Simulation summary

Sn_Al in α-Al2O3 [R-3c] (charge +1, atom: Al with 6 O at 1.83 to 2.04 Å, 2.8 Å from the defect) was studied in PBEsol ΔSCF on r2SCAN geometries (remark: such values missed their lab check, which had only other elements), where its Al 2p XPS chemical shift relative to the defect-free host equals 0.59 eV.
C_i in AlN (charge +4, atom: Al with 4 N at 1.79 to 1.96 Å and 1 C at 2.20 Å, 2.2 Å from the defect) was studied in HSE06 ΔSCF on r2SCAN geometries (remark: such values missed their lab check, which had only other elements), where its Al 2p XPS chemical shift relative to the defect-free host equals 2.69 eV.